Crystal; Symmetry; Case; Theory; Remark; Surface energy [J/m2]
hexagonal CdTe(10-10) slab; -; 16.2 Å thick film; PBE; -; 0.18
NaCrSe₂(11-20) slab; R-3m, No. 166; 5.7 Å thick film; SevenNet-0 (machine-learned potential); -; 0.56
VWCN(11-20) slab; R3m, No. 160; 4.5 Å thick film; PBEsol; -; 2.68
Cu₂O(111) slab; Pn-3m, No. 224; 4.9 Å thick film; PET-OMAD-S (machine-learned potential); -; 0.86
Pb₇S₆Se(110) slab; C2/m, No. 12; 8.3 Å thick film; LDA; doubtful: it includes the strain energy of another functional's geometry; 0.48
BiSb; R3m; (11-20) surface, 11.2 Å film; PBE; -; 0.38
HfTa₂C₃(10-10) slab; P-3m1, No. 164; 8.3 Å thick film; revPBE; doubtful: it includes the strain energy of another functional's geometry; 3.68
GaAl₄As₅(010) slab; Cm, No. 8; 8.0 Å thick film; PBE; doubtful: it includes the strain energy of another functional's geometry; 0.67
hcp Cs(0001) slab; -; 17.6 Å thick film; LDA; -; 0.08
NaSc₂AgO₄(010) slab; C2/m, No. 12; 6.4 Å thick film; LDA; doubtful: it includes the strain energy of another functional's geometry; 1.44
Sn₃STe₂(10-10) slab; P-3m1, No. 164; 7.5 Å thick film; LDA; doubtful: it includes the strain energy of another functional's geometry; 0.45
Li₃Al₂GaO₆(010) slab; C2/m, No. 12; 8.5 Å thick film; r2SCAN+D4; -; 2.36
MgZnO₂(010) slab; C2/m, No. 12; 7.5 Å thick film; PW91; doubtful: it includes the strain energy of another functional's geometry; 2.04
LiHg₃(0001) slab; P6₃/mmc, No. 194; 9.6 Å thick film; r2SCAN+D3(BJ); doubtful: it includes the strain energy of another functional's geometry; 0.65
Mg₂AuCd(110) slab; Fm-3m, No. 225; 9.4 Å thick film; PBE+D3(BJ); doubtful: it includes the strain energy of another functional's geometry; 1.06
SrPbZrTiO₆(100) slab; I-4, No. 82; 5.7 Å thick film; PBE; -; 0.65